Calculated properties

CoSbTe [P213] by vdW-DF3-opt1 -> hole conductivity effective mass (directional harmonic mean) 0.319 m_0